Calculated properties

monoclinic Pb4O2SBr2 (C2/m), free-standing 2D crystal, 2-layer slab; rVV10; valence band maximum below the vacuum level: 5.67 eV